Computed values

* germanium (Ge), S–O defect pair (S_{Ge}–Oᵢ), at the measured lattice, charge 0, atom: Ge with 1 O at 1.77 Å, 1 S at 2.34 Å and 2 Ge at 2.42 to 2.46 Å, 1.8 Å from the defect: r²SCAN net Bader charge on Ge in the ground state 0.85 e, Bader charge difference Δq of Ge (defective minus pristine crystal) 0.85 e